Computed values

## amorphous GaZnO_x (Ga/Zn = 1/1), Ga atom (bonded to 4 O at 1.78 to 1.89 Å) (the higher in coupling of 2 such), melt-quench model no. 4, without defects
LAK on r²SCAN geometries results
remark: such values missed their lab check; a learned potential made the glass; the sign means little, as η is near 1
⁷¹Ga C_Q: 18.1 MHz